Simulation summary

We ran DFT (r2SCAN) on TiRuAl2 (Fm-3m, No. 225) (constrained to the TiAgAl2 lattice) and found that its average nearest-neighbour interatomic distance is 2.754 Å and its mean distance between the ruthenium site and the 8 closest atoms is 2.754 Å. We ran DFT-PBEsol on SrSb (P6_3/mmc, No. 194) (constrained to the CaSb lattice) and found that its average nearest-neighbour interatomic distance is 3.153 Å and its mean distance between the strontium site and the 6 closest atoms is 3.195 Å. We ran DFT (r2SCAN) on ZrMoGe4 (Cmmm, No. 65) (constrained to the WMoGe4 lattice) and found that its average nearest-neighbour interatomic distance is 2.714 Å and its mean distance between the zirconium site and the 10 closest atoms is 2.718 Å. When Cu3Ni (Pm-3m, No. 221) (constrained to the Cu3Al lattice) is calculated with DFT (r2SCAN), the average nearest-neighbour interatomic distance is 2.577 Å and the mean distance between the nickel site and the 12 closest atoms is 2.577 Å.